First-principles data

DFT-PBEsol run on LuO6Sc3 in No. 146 finished: low-frequency dielectric constant = 19.3
r2SCAN+SOC run on In3P2Sb in No. 115 (remark: doubtful: the gap is so narrow that the bands may be crossed or inverted) finished: calculated band gap E_g = 0.08 eV
DFT-PBEsol run on GeSc2Se in No. 166, +3.38% shear strain between [0001] and [1-100] (remark: without LO-TO splitting) finished: highest optical phonon frequency at Γ = 269 cm^-1
r2SCAN+D3(BJ) run on zirconium(IV) selenide in No. 166, +1.5% biaxial strain in the (0001) plane finished: volume per atom = 26.8 Å³ per atom
DFT (r2SCAN) run on ordered Ta0.25Nb0.75N in No. 8 (remark: doubtful: two programs disagree under PBEsol) finished: formation energy from the elements = -1.30 eV atom⁻¹
r2SCAN+D3(BJ) run on As3Cd3S2Sc3Se in No. 8 (remark: doubtful: it includes the strain energy of another functional's geometry) finished: formation energy from the elements = -0.99 eV atom⁻¹
DFT-PBEsol run on Y4AsBiSb2 in Cmmm, -3.6% biaxial strain in the (001) plane, other dimensions held finished: calculated band gap E_g = 0.00 eV
PET-OMAD-S (machine-learned potential) run on BiSb3O8 in C2, +3% biaxial strain in the (001) plane, other dimensions held finished: energy difference ΔE with respect to the unstrained lattice = 18.23 meV per atom, average in-plane stress (σ_xx + σ_yy)/2 (tensile > 0) = 6.975 GPa
DFT-PBEsol run on AlCa2Rh3 in No. 166 finished: calculated band gap E_g = 0.00 eV
DFT-PBEsol run on Au3PdSc2 in No. 99 finished: electronic DOS in a window of about ±0.4 eV centered on the Fermi energy = 0.438 states/eV per atom
DFT (r2SCAN) run on MnV8W3 in No. 115 finished: electronic DOS in a window of about ±0.4 eV centered on the Fermi energy = 0.719 states/eV per atom, near-E_F spin polarization = 35.90 %, ω_max(Γ) of the simulation cell = 440.7 cm^-1, highest spin magnetic moment among all atomic sites = 3.537 μ_B, enthalpy of mixing ΔH_mix from the Fd-3m end members WV2 and MnV2 = 28.72 meV per atom
DFT-PBEsol run on BiEr2O2 in No. 139, on the lattice of La2BiO2 finished: electronic DOS in a window of about ±0.2 eV centered on the Fermi energy = 2.738 states/eV per atom, near-E_F spin polarization = -91.76 %, highest spin magnetic moment among all atomic sites = 2.676 μ_B
DFT-PBEsol run on NaLaTi2O6 in R3 (remark: doubtful) finished: effective mass of electrons = 0.88 m₀
DFT (r2SCAN) run on Li2O4Rb2Sn in No. 12 finished: volume per atom = 13.6 Å³ per atom
DFT (r2SCAN) run on Al5RhTi2 in No. 65 finished: λ = 0.352, electronic mean free path ℓ at 300 K = 6.706 nm
DFT-PBEsol run on AsIn4PSb2 in No. 8 finished: calculated band gap E_g = 0.00 eV
DFT (r2SCAN) run on RaS in Fm-3m finished: average ε_∞ = 4.267, directionally averaged long-wavelength refractive index = 2.066, birefringence n_∥ − n_⊥ relative to the optic axis = 0.000
r2SCAN+rVV10 run on F6InSbV in No. 143, -1% biaxial strain in the (0001) plane finished: lowest zone-center optical phonon frequency (negative if imaginary) = 78.07 cm^-1
OFR2 run on CaCu4Pd in No. 216 finished: calculated band gap E_g = 0.00 eV
hybrid DFT (HSE06) run on CoNbSi in No. 216 finished: lowest zone-center optical phonon frequency (negative if imaginary) = 290.9 cm^-1
HSEsol run on CaCuSiY in No. 216 (remark: without LO-TO splitting) finished: highest optical phonon frequency at Γ = 257 cm^-1
hybrid DFT (HSE06) run on InN7Sc6 in No. 71 finished: formation energy from the elements = -1.74 eV atom⁻¹
DFT (LDA) run on MoNiAl in Imma finished: electronic DOS in a window of about ±0.2 eV centered on the Fermi energy = 0.581 states/eV per atom
DFT (r2SCAN) run on 3C-carborundum finished: a-axis length = 4.355 Å, volumetric mass density = 3.224 g/cm³, mean nearest-neighbor separation = 1.886 Å, minimum distance from Si to its nearest neighbors = 1.886 Å, longest Si bond length in the first coordination shell = 1.886 Å; vs lab value: a = 4.36 Å (3C, 298 K), density = 3.18 g/cm³ (whiskers, mostly beta)